Calculated properties

According to rev-vdW-DF2, Hf3SSeTe4 [P3m1] has a ΔEf of -1.11 eV/atom.

According to PET-OMat-S (machine-learned potential), Ca2AuPd [Fm-3m] has a ΔEf of -0.74 eV/atom.

According to vdW-DF2, Ta3Ti2CN4 [P-6m2] (remark: doubtful: it includes the strain energy of another functional's geometry) has a ΔEf of -1.13 eV/atom.

At the hybrid DFT (HSE06) level, LaAgCu4 [F-43m] shows a ΔEf of -0.18 eV/atom.